Computed values

| Compound | Symmetry | Method | Remark | Mixing energy relative to SnGe5Si2 and SnC5Si2 in the I-4 structure [meV per atom] |
|---|---|---|---|---|
| SnGeC4Si2 | I-4 | revTPSS | doubtful: it includes the strain energy of another functional's geometry | -258.4 |
| SnGe2C3Si2 | P1 | r²SCAN | doubtful | 56.29 |